Calculated properties

tungsten disilicide (I4/mmm, No. 139), randomly distributed W_Si substitutional defects, mean over directions with stationary atoms, defect-to-lattice-site ratio 5.8:100, or 9% of the silicon positions
functional: LDA + Kubo-Greenwood on PBEsol geometries
remark: not checked against measurements; the true value may be far higher, owing to localization; the host has few or slow carriers, so it may be off severalfold; spin-orbit coupling, which is left out, would probably raise it
residual resistivity: 327 μΩ cm
residual resistivity per defect concentration: 56 μΩ cm per % of sites

O vacancy near the o-Hf0.5Zr0.5O2(100)/a-SiO2 interface, 5.7 Å from interface 1 in a-SiO2, coordinated by 2 Si
functional: HISS
remark: one site in one model; a metastable level in HSE06; includes a wider rearrangement of the stack; not converged with the cell's size; the same calculation in HSE06 missed its lab check
transition level above valence band of orthorhombic Hf0.5Zr0.5O2 (+2/+1): 3.97 eV
transition level above valence band of orthorhombic Hf0.5Zr0.5O2 (+1/0): 3.64 eV

amorphous ZrO2, one H2 molecule, at one cell's lowest site, centred 2.21 Å from the nearest atom of the undisturbed glass, closest contact H to O 2.28 Å
functional: PBE0-D3(BJ) on r2SCAN+rVV10 geometries
remark: not checked against measurements; a learned potential made the glass; bonds of the glass change; for the intact gas, which may also react with the glass
solution energy (from the free gas, negative if bound): 0.21 eV

a-In-Zn-O (cation ratio In:Zn = 2:1), In atom (bonded to 5 O; 2.74 Å from the defect) at an O vacancy holding two H (charge +2; as one H on metal and a hydroxyl; the missing O was bonded to 2 In and 2 Zn; nearest metals In at 2.0 Å, Zn at 2.1 Å, In at 2.7 Å, Zn at 3.3 Å and Zn at 3.4 Å)
functional: r2SCAN
remark: such values missed their lab check, which had only other elements; a learned potential made the glass
quadrupole coupling C_Q of ¹¹⁵In: 316 MHz
field-gradient asymmetry η: 0.23

MeSH adsorbed on amorphous SiO2 with 4.1 OH per nm², non-dissociative adsorption, θ = 0.69 nm⁻²
functional: r2SCAN+rVV10
remark: this method missed its lab check; one small patch, and a learned potential made the glass; the surface is metastable, as it has a lower form
adsorption energy (negative if bound): -0.65 eV

a-In-Zn-O (cation ratio In:Zn = 1:3), O atom (bonded to 1 In and 3 Zn; 3.70 Å from the defect) at an O vacancy holding two H (charge +2; as one H on metal and a hydroxyl; the missing O was bonded to 3 In and 1 Zn; nearest metals Zn at 2.1 Å, In at 2.1 Å, In at 2.2 Å, In at 2.7 Å and Zn at 2.8 Å)
functional: LAK on r2SCAN geometries
remark: such values missed their lab check; a learned potential made the glass
quadrupole coupling C_Q of ¹⁷O: 1.53 MHz

scandium-doped Hf0.5Zr0.5O2 in the polar Pca2_1 phase, Sc on 6.25% of cation sites with compensating V_O on 1.56% of O sites, (111) film, εxx = εyy = -2%, single SQS cell (Hf15Zr15Sc2O63)
functional: LDA
remark: not checked against measurements
lattice constant a: 5.139 Å
lattice constant b: 4.959 Å
lattice constant c: 5.003 Å

O vacancy near the interface of La-doped HfO2/SiO2 on Si(001), 0.2 Å into the amorphous HfO2 from interface 2, the first interface of SiO2 with HfO2
functional: TASK
remark: one site in one model; shallow levels aren't counted; includes a wider rearrangement of the stack; a lower structure may be missing
stable charge across the gap of Si: 2 e

HF-induced scission of the Ge–O linkage of GeH3-OH in the aqueous phase, microsolvated by 3 extra waters, 1 mol/L etchant, associative route
functional: ωB97M-V/SMD//B3LYP-D4
remark: this method missed its lab check
gas-phase electronic part of the Gibbs energy barrier at 25 °C: 45.3 kJ/mol
continuum solvation part of the Gibbs energy barrier at 25 °C: -30.2 kJ/mol
zero-point part of the Gibbs energy barrier at 25 °C: 5.9 kJ/mol
thermal enthalpy part of the Gibbs energy barrier at 25 °C: -0.5 kJ/mol
entropic (-TΔS) part of the Gibbs energy barrier at 25 °C: 45.2 kJ/mol

In_5 cluster adsorbed on W(110), unreacted with the surface
functional: RPBE
remark: the same calculation in r2SCAN+rVV10 missed its lab check
energy of the heaped or upright form less the flat-lying form: 0.68 eV

product complex of the gas-phase ligand exchange Rh(C2H4)2Cp + AlH3 → RhH(C2H4)2 + AlH2Cp, spin multiplicity 1
functional: PBE0-D3(BJ)//ωB97X-D3(BJ)
remark: not checked against measurements
enthalpy at 298 K relative to the separated reactants: -83.4 kJ/mol

gaseous IrHF⁻, triplet, anion of: fluorohydridoiridium
functional: B2GP-PLYP-D3(BJ)//ωB97X-D3(BJ)
remark: the singlet is spin-contaminated, so the true gap is probably about twice this
electronic energy of the singlet relative to the triplet: 0.46 eV

the Σ41 (910)[001] symmetric tilt grain boundary in bcc Ta
functional: LAK + Landauer transport
remark: the same calculation in r2SCAN missed its lab check; a lower structure may exist
specific resistance: 0.427 fΩ m²
mean electron reflection probability: 41.9 %
Landauer conductance per area: 0.9830 ×10¹⁵ S/m²

Ni/θ-TaN(0001) (single adatom, clean Ta-terminated surface), unreacted with the surface
functional: RPBE
remark: the same calculation in r2SCAN+rVV10 missed its lab check
binding energy against the free atom (positive if bound): 4.56 eV

Si(110) with H termination away from the reaction site, reaction SnH4(g) → SnH3* + H* (dissociative adsorption) at two bonded surface atoms (bare Si and bare Si), surface cell area 1.25 nm²
functional: r2SCAN+rVV10
zero-point correction to the activation barrier (from the adsorbed state): 0.00 eV
zero-point correction to the transition-state energy (relative to the separated reactants): 0.04 eV
zero-point correction to the adsorption energy before reaction: 0.05 eV
zero-point correction to the reaction energy (from the separated reactants to the product): 0.09 eV

reaction cyclo[C(CH3)(SiI)CHCHCHCH]* → (MeCp)* + SiI* on Si-terminated ZrSi2(021) (axes c < a < b)
functional: optB88-vdW//rev-vdW-DF2
remark: not checked against measurements
reaction energy (each species adsorbed separately): -0.77 eV